First-principles data

The Na$_\text{i}$ defect in B1 Ca3 O3 Sb1 (P6$_{3}$/mmc) was studied in the study of a defect (r²SCAN, against HSE06's band edges), where its mid-gap defect formation energy in the most favourable chemical-potential limit equals 1.35 eV and its formation energy of interstitial Na at mid-gap, referenced to elemental Na equals 0.98 eV.